Computed values

Task: estimate the r2SCAN+D3(BJ)-ATM result for an Ag-for-Zn substitution (next to 2 Pd and 10 Zn) in PdZn$_{8}$ [I4/mmm] (1 out of 24).
Answer: electronic density of states near the Fermi level (within about 0.4 eV) 0.223 states/eV per atom

Task: estimate the LDA result for a (110)-oriented Nb$_{2}$CrMn surface [Fm$\bar{3}$m] (6.5 Å thick layer).
Answer: work function 4.79 eV

Q: What does SevenNet-l3i5 (machine-learned potential) give for CuAgSi$_{4}$P$_{6}$ [Cm]?
A: The bulk modulus B is 79 GPa.

Task: estimate the r2SCAN+D3(BJ) result for Ti$_{2}$HfSnS$_{8}$ [P$\bar{1}$].
Answer: volumetric mass density 4.282 g/cm3, ⟨d$_{NN}$⟩ 2.461 Å, a 6.791 Å, length of lattice vector b 6.803 Å, cell length c 7.065 Å and average distance between Sn and its 6 nearest neighbours 2.544 Å